Calculated properties

| formula | space group | case | theory | result |
|---|---|---|---|---|
| Sr₃CaPt₆Cu₂ intermetallic | R3m, rhombohedral | - | GGA-PBEsol | bulk modulus 121 GPa |
| Al₂AsSb | P4̄m2, tetragonal | - | GGA-PBEsol | energy of formation -0.24 eV per atom |
| tetragonal SrHfO3 | I4/mcm | +1% biaxial strain in the (001) plane | PET-OMAD-S+D3(BJ) (machine-learned potential) | energy relative to the unstrained cell 2.531 meV/atom; mean in-plane stress, positive in tension 3.035 GPa |
| Ta2TiSiC4 | P3m1 | - | LDA+SOC | density of states within about 0.2 eV of the Fermi level 0.434 states/eV per atom |